Compound & Space group & Functional & N(E) within ~0.2 eV of EF [states/eV per atom] \\
\hline
GeS3Sn & P-31m & rMS-RPBEl & 0.442 \\